DFT results

We ran r2SCAN meta-GGA on Ta3NbC4 (space group No. 12) (uniaxial [001] strain of +1%) and found that its density of states within about 0.2 eV of the Fermi energy is 0.322 states/eV per atom, its energy relative to the unstrained structure is 1.680 meV per atom and its tension-positive uniaxial stress is 4.929 GPa.